crystal  space group  system  functional  remark  result
GaF3(01-12) with one added GaF3 unit  -  reaction Ga(HCOO)* + F* + HCOOH(g) → Ga(HCOO)2* + HF(g) at the added Ga atom (originally bonded to 6 F), 2.01 nm² cell  HSE06-D3(BJ)//r2SCAN+rVV10  not checked against measurements; a state may be metastable  reaction energy of the ligand's uptake -0.60 eV
amorphous InGaZnO4 of low density (4.75 g/cm³)  -  Ga atom (bonded to 4 O; 3.02 Å from the defect) at an O vacancy holding one H (charge +1; as H on metal; the missing O was bonded to 2 In and 1 Ga; nearest metals Ga at 1.7 Å, In at 2.2 Å, In at 2.3 Å, Ga at 3.0 Å and Zn at 3.1 Å)  r²SCAN  not checked against measurements; a learned potential made the glass; without the cell's charged background, about 0.2 eV higher per unit of positive charge; with the core hole its sign may differ  initial-state Ga 1s binding-energy shift (relative to its element's mean in the defect-free film) 0.27 eV; initial-state Ga 1s binding-energy shift (relative to the same atom without the defect) -0.13 eV
Cl transfer to the surface (SiCl4* → SiCl3* + Cl*) on the Si-terminated Mo3Si(110) slab with a preadsorbed F layer of 14.8 atoms nm⁻²  -  simulation cell of 1.35 nm² in the surface plane  harmonic transition-state theory on optB88-vdW//rev-vdW-DF2  the same calculation in rev-vdW-DF2 missed its lab check on clean surfaces' barriers; the layer has a lower arrangement that the search missed; the barrier may be too high, as the path starts above the reactants' lowest state; the surface itself rearranges; the layer rearranges into a higher form than its reference, and a lower one may exist; may include a further rebuilding of the surface; no saddle was found on the path  log10 of the reaction probability per collision from the gas (300 °C, if the layer doesn't block it) -18.3
amorphous Ga-Zn oxide (Ga:Zn = 2:1)  -  Ga atom (bonded to 4 O; 3.33 Å from the defect) at interstitial H (charge +1; as a hydroxyl; nearest metals Ga at 2.3 Å, Ga at 2.4 Å, Ga at 2.6 Å, Ga at 3.3 Å and Ga at 3.3 Å)  r²SCAN  such values missed their lab check; a learned potential made the glass  quadrupole coupling C_Q of ⁷¹Ga -6.5 MHz; field-gradient asymmetry η 0.16
germanium (space group Fd-3m) substitutionally doped with magnesium to 3.4×10²⁰ atoms/cm³ (0.781 atomic percent)  -  periodically repeated neutral dopants, lattice constants fixed at the undoped r2SCAN values, no SOC, L-point conduction band edge  TASK on r2SCAN geometries  the same calculation in HSE06 missed its lab check; the band edge that is followed isn't the host's outermost in this method  computed change in the band gap on doping (between the host-like band edges) -0.110 eV
Cu substituting for Ni at the coincidence interface of NiAl(110) with bcc Ta(110)  -  one impurity atom per 0.70 nm², near-coincidence match of 2:3 surface cells, in-plane rotation 0°, misfit accommodated by straining the tantalum 0.1% and 0.1%  r²SCAN  not checked against measurements; an idealized interface, with no sites tried inside the Ta; the conductor would break within itself first  free-surface segregation energy from a substitutional site in bulk NiAl (negative if bound) (solute on the NiAl fracture surface) -0.37 eV
2H-WS2  P63/mmc  N on S's site, 2H polytype, at the measured lattice, charge -1, C3v symmetry, local vibrational mode: the 2nd highest of 3, 2-fold degenerate  r²SCAN  -  isotope shift of the harmonic wavenumber (¹⁵N in place of ¹⁴N at the defect's N) -18.9 cm-1
fluorinated (-111) facet of m-ZrO2 carrying 18.0 F per square nanometre  -  top Zr atom (originally bonded to 6 F; already out on the surface, 6.4 Å from its lattice site) carrying 2 Br (the surface has 2 F fewer), 1.33 nm² supercell with the surface rebuilt  r2SCAN+rVV10  the surface has many rebuilt forms, and lower ones may exist; the surface is metastable, as it has a lower form  Bader charge of the Zr atom 2.58 e; total Bader charge of the ligands -1.13 e; outward displacement of the Zr atom 0.00 Å; length of the Zr atom's shortest bond to the surface 2.21 Å; number of the Zr atom's remaining bonds to the surface 3
TiAl  P4/mmm  L10 structure, in biaxial tension in (110), equal strains in the plane, free along its normal  RPBE  past the first instability in r2SCAN  mean in-plane true stress (at 6% biaxial strain) 10.5 GPa; mean in-plane true stress (at 8% biaxial strain) 13.1 GPa; mean in-plane true stress (at 10% biaxial strain) 15.2 GPa; mean in-plane true stress (at 12% biaxial strain) 16.8 GPa; mean in-plane true stress (at 14% biaxial strain) 18.1 GPa; mean in-plane true stress (at 16% biaxial strain) 18.9 GPa
zircon-type ZrSiO4  -  oxygen vacancy defect paired with a phosphorus atom occupying a silicon lattice site, charge 0, spin 1/2, about Cs symmetry, nucleus: Si with 4 O at 1.62 to 1.63 Å, 7.3 Å from the atom with the most spin  HSE06  -  net spin on the atom (in its Voronoi cell) 0.002 electrons; net s spin on the atom (in its PAW sphere) 0.001 electrons; net p spin on the atom (in its PAW sphere) 0.001 electrons
beta-silicon nitride  P63/m  titanium atom occupying a silicon lattice site paired with a phosphorus atom occupying a silicon lattice site, charge -2, spin 1/2, about C1 symmetry, nucleus: N with 1 P at 1.66 Å, 1 Si at 1.69 Å and 1 Ti at 1.94 Å, 1.94 Å from the atom with the most spin  PBEsol on HSE06 geometries  -  isotropic ¹⁴N hyperfine coupling a -1.84 MHz; axial ¹⁴N hyperfine coupling b (A∥ = a + 2b) -0.69 MHz; quadrupole coupling eQVzz/h of ¹⁴N 2.08 MHz; net spin on the atom (in its Voronoi cell) 0.026 electrons
Al(CH3)2/CoAl(110) adsorption system (Al/Co-terminated, 6.6 CH3/nm² preadsorbed)  -  simulation cell of 0.91 nm² in the surface plane  rev-vdW-DF2  the layer rearranges into a higher form than its reference, and a lower one may exist; an adsorbed state may be short-lived  net Bader charge on the adsorbate 0.49 e; work function change on adsorption 0.24 eV; highest harmonic wavenumber of the adsorbate 2993 cm-1
fluorinated m-HfO2(001) with 7.6 bridging F/nm²  -  C atom (in C5HF6O2; bonded to 3 F and C; C-F 1.32 to 1.39 Å, C-C 1.55 Å) of reacted hexafluoroacetylacetone (enol) (split into C5HF6O2 (on Hf) and H (on O)), θ = 0.95 nm⁻²  PBEsol ΔSCF on r2SCAN+rVV10 geometries  not checked against measurements; one of several forms of this termination; the surface is metastable, as it has a lower form; other products may be lower; less sure, as electrons probably drifted into a level that the hole pulls down  core-level C 1s binding-energy shift (relative to C bonded to 3 F and C in gaseous Hhfac, 1.34, 1.34, 1.34 and 1.52 Å from its heavy neighbours) -0.74 eV
atomic nitrogen adsorbed as a layer on Ir(100)  -  simulation cell of 1.19 nm² in the surface plane  r2SCAN+rVV10//rev-vdW-DF2  lies above a mixture of thinner and denser layers in rev-vdW-DF2  mean formation energy per adsorbate (3.4 per nm², against N2(g)) -0.26 eV
near-interface S–H complex (S on the Si site) in Si3N4/Si(001)  -  located in Si, interface 1 at a distance of 3.3 Å  r²SCAN  one site in one model; one charge is only metastable; the same calculation in HSE06 missed its lab check  transition level above valence band of Si (+3/+2) -0.06 eV; transition level above valence band of Si (+3/+1) -0.46 eV; transition level above valence band of Si (+2/+1) -0.87 eV
the aqueous cleavage of the Si-N bond of SiF3-N(CH3)SiH3 (a cluster model of SiCN) by H3PO4  -  3 further explicit waters, etchant at 1 mol/L, associative path  r2SCAN-D4/SMD//B3LYP-D4  this method missed its lab check  Gibbs energy of the reactant complex relative to the separated reactants (25 °C) 27.6 kJ/mol; Gibbs energy of the first transition state relative to the separated reactants (Si-O forms, 25 °C) 33.5 kJ/mol; Gibbs energy of the first intermediate relative to the separated reactants (adduct, 25 °C) 13.1 kJ/mol; Gibbs energy of the second transition state relative to the separated reactants (H transfer, 25 °C) 20.0 kJ/mol; Gibbs energy of the second intermediate relative to the separated reactants (adduct, 25 °C) -20.9 kJ/mol; Gibbs energy of the third transition state relative to the separated reactants (Si-O forms, 25 °C) 8.3 kJ/mol
bare (-111) surface of monoclinic ZrO2  -  etch step SF4(g) → F (on 1 Zr) + SF3 (on 1 O and 2 Zr) (SF4 breaking its S-F bond), periodic slab with a lateral area of 1.33 nm²  r2SCAN+rVV10  not checked against measurements; no saddle was found; the barrier from the intact adsorbed state is unknown  activation barrier (from the start of the path) 0.00 eV
tungsten carbide (WC)  P-6m2  bromine hopping between interstitial positions, Br replacing C at rest, the C atom expelled, D along [001] (slowest direction)  RPBE + harmonic transition-state theory on rescaled r2SCAN geometries and vibrations  not checked against measurements; the small cell strains the interstitial, raising its energy; the small cell strains the saddle, raising its energy; one saddle of the network is mostly a move of host atoms, with an assumed prefactor; a lower path may have been missed; most of the impurity would be trapped at vacancies, so a measured diffusivity would be lower  log10 of the diffusivity in m²/s (100 °C) -89.5; log10 of the diffusivity in m²/s (400 °C) -52.8; log10 of the diffusivity in m²/s (800 °C) -35.8; activation energy of diffusion (Arrhenius slope at 400 °C) 6.09 eV; log10 of the diffusion prefactor D0 in m²/s (400 °C) -7.2
V_Ga near the SiO2/GaN interface on the polar faces of GaN  -  in GaN, 5.9 Å from interface 1 (GaN (0001), Ga face, against SiO2), 4 N neighbours  r²SCAN  one site in one model; the defect moves or rebonds away from this site; not converged with the cell's size; an unsure charge correction; a broken-symmetry spin state; the same calculation in HSE06 missed its lab check  effective correlation energy U (charge +2) -0.25 eV
amorphous indium-gallium oxide (1:1 In:Ga)  -  19 O atoms (those within 4 Å of the defect) at an O vacancy with one H 3.4 Å away (charge -1; as H on metal; the missing O was bonded to 3 In and 1 Ga; the metals nearest to the vacant site are In at 1.5 Å, In at 2.0 Å, Ga at 2.2 Å, In at 3.3 Å and Ga at 3.6 Å)  r²SCAN  not checked against measurements; a learned potential made the glass; metals trap two of the electrons, and in HSE06 such forms are almost never as stable as charge +1; without the cell's charged background, about 0.2 eV higher per unit of positive charge  mean initial-state O 1s binding-energy shift (relative to the same atoms without the defect) -0.07 eV
gallium(III) arsenide (GaAs)  -  iridium atom occupying a gallium lattice site, charge 0, spin 1, about Cs symmetry, nucleus: Ga with 4 As at 2.45 Å, 4.05 Å from the atom with the most spin, mean of 2 alike  HSE06  the ground state is unsure  net spin on the atom (in its Voronoi cell) 0.029 electrons; net s spin on the atom (in its PAW sphere) 0.006 electrons; net p spin on the atom (in its PAW sphere) 0.013 electrons; net d spin on the atom (in its PAW sphere) 0.006 electrons
adsorbed PH on Al-terminated Ni2Al3(10-11)  -  -  rev-vdW-DF2  -  shortest bond from adsorbate P to surface Al 2.52 Å; P-H bond length within the adsorbate 1.45 Å
hydroxylated (0001) surface of α-Al2O3 with a bridging OH density of 15.3 nm⁻²  -  reaction O-H* + FeCp2 → O-Fe(C5H5)* + CpH (first ligand exchange), 1.37 nm² slab cell  transition-state theory on rev-vdW-DF2//r2SCAN+rVV10  r2SCAN+rVV10 missed its lab check on barriers; a spin crossing wasn't calculated; its electronic state is in doubt  log10 of the rate constant of crossing the barrier in s⁻¹ (from the adsorbed state, 100 °C) -37.1; log10 of the rate constant of crossing the barrier in s⁻¹ (from the adsorbed state, 200 °C) -26.2; log10 of the rate constant of crossing the barrier in s⁻¹ (from the adsorbed state, 300 °C) -19.1; log10 of the rate constant of crossing the barrier in s⁻¹ (from the adsorbed state, 400 °C) -14.1
amorphous SiC:H with a hydrogen content of 42 at.% (simulation cell Si40C44H60)  -  reaction Si-C + H2S → Si-SH + H-C of one molecule with one Si-C bond, single typical site, bond length 1.88 Å, first shell of target Si: 4 C, of leaving C: 2 H and 2 Si, angles to the bond at C: 107°, 108°, 111°  PBE0-D3(BJ) on r2SCAN+rVV10 geometries  the glass is a bond-switching model  computed gap of the cell at Γ (before the molecule comes) 4.32 eV; computed gap of the cell at Γ (with the molecule beside it, before it reacts) 4.32 eV; computed gap of the cell at Γ (at the transition state) 3.37 eV; computed gap of the cell at Γ (in the product) 4.37 eV